First-principles data

r²SCAN+U predicts that Cs2Mn2O(AsO4)2 in R-3m has a computed smallest direct gap of 1.32 eV.
PBE gives TlCuZrSe3 in Cmcm a volumetric mass density of 6.71 g/cc, an E_hull (compound itself excluded from the hull) of -14 meV atom⁻¹ and a cohesive energy (E_coh) of 4.15 eV/atom.